HSE06 hybrid DFT gives cabriite (Pd<sub>2</sub>CuSn) a calculated band gap of 0.0 eV.
rev-vdW-DF2 gives CoSeBr (space group C2/m) a calculated band gap of 0.4 eV.
HSE06@PBE gives InAl<sub>5</sub>As<sub>6</sub> (space group Pm) a calculated band gap of 2.0 eV.
r2SCAN meta-GGA predicts that the (1 1 0) face of Zr<sub>3</sub>Fe<sub>2</sub>Cu (space group P4/mmm) (8.8 Å film) has a calculated band gap of 0.0 eV.
HSE06 hybrid DFT gives the (100) surface of ScNiSi3 (space group Cmmm) (5.7 Å film) a calculated band gap of 0.0 eV.
r2SCAN meta-GGA predicts that the (0 1 0) face of Ag<sub>5</sub>In<sub>2</sub>Sn<sub>2</sub> (space group P-1) (10.2 Å film) has a calculated band gap of 0.0 eV.
DFT (PBEsol) predicts that the (1 0 0) face of SnGeSi<sub>4</sub> (space group I-4m2) (8.0 Å film, hydrogen-capped) has a calculated band gap of 0.8 eV.
HSE06 hybrid DFT predicts that Cr<sub>2</sub>In<sub>4</sub>SeS<sub>7</sub> (space group Cm) has a calculated band gap of 0.0 eV.
HSE06+D3 predicts that Zr<sub>4</sub>O<sub>4</sub>TeS<sub>3</sub> (space group I4mm) has a calculated band gap of 1.8 eV.
r2SCAN meta-GGA predicts that the (11-20) face of K<sub>4</sub>BeP<sub>2</sub> (space group R-3m) (5.5 Å film) has a calculated band gap of 0.8 eV.
HSE06 hybrid DFT predicts that the (1 0 0) face of Na<sub>3</sub>CrO<sub>4</sub> (space group I-42m) (5.0 Å film) has a calculated band gap of 2.6 eV.
r2SCAN meta-GGA gives the (1 0 0) face of Sc<sub>4</sub>RuCo (space group I422) (6.3 Å film) a calculated band gap of 0.0 eV.
HSE06 hybrid DFT predicts that InAl<sub>2</sub>NAs<sub>2</sub> (space group Cm) has a calculated band gap of 0.0 eV.
HSE06 hybrid DFT gives SnS (space group P2<sub>1</sub>2<sub>1</sub>2<sub>1</sub>) a calculated band gap of 1.6 eV. Measurements on SnS (orthorhombic, Pnma) find a band gap of 1.1 eV (approximate).
r2SCAN meta-GGA predicts that MgLaCuP<sub>2</sub> (space group P3m1) has a calculated band gap of 0.7 eV.
DFT (PBEsol) predicts that the (001) surface of Nb6Mo5Mn (space group Immm) (20.2 Å film) has a calculated band gap of 0.0 eV.
HSEsol gives NiV<sub>2</sub>S<sub>4</sub> (space group C2/m) a calculated band gap of 0.0 eV.
r2SCAN meta-GGA gives the (1 1 0) face of Pd<sub>2</sub>ZnIn (space group Fm-3m) (8.9 Å film) a calculated band gap of 0.0 eV.
HSE06 hybrid DFT predicts that the (0 1 0) face of Rb<sub>2</sub>PdO<sub>2</sub> (space group Cmc2<sub>1</sub>) (22.3 Å film) has a calculated band gap of 1.1 eV.
HSE06 hybrid DFT gives the (11-20) face of Ru<sub>2</sub>CoAl<sub>3</sub> (space group P-3m1) (10.4 Å film) a calculated band gap of 0.0 eV.
HSE06 hybrid DFT predicts that a (110) slab of PdAl<sub>2</sub> (about 15 Å thick) has a calculated band gap of 0.0 eV.
r2SCAN meta-GGA predicts that an ultrathin sheet of Ge<sub>2</sub>S<sub>3</sub>Te has a calculated band gap of 0.0 eV.
r2SCAN meta-GGA predicts that Fe2RuNi2Cu (space group C2) has a calculated band gap of 0.0 eV.
HSE06 hybrid DFT gives the (1 1 0) face of K<sub>2</sub>LaO<sub>6</sub>At (space group Fm-3m) (9.2 Å film) a calculated band gap of 1.9 eV.